DFT results

According to r2SCAN, Ti8AgZn3 in P4/mmm has a colour CIELAB (L*) of 82, a colour CIELAB (a*) of 0.00, a colour CIELAB (b*) of 4 and a colour CIELAB (C*) of 4.